Task: estimate the TASK result for interstitial H near the interface of SiO2 on Si(110) (7.7 Å into the Si from interface 1, bonded to 2 Si at charge +1, bonded to 1 Si at charge -1) (remark: one site in one model; shallow levels aren't counted).
Answer: stable charge state at the Si VBM 1 e and equilibrium charge state at EF = EC in Si -1 e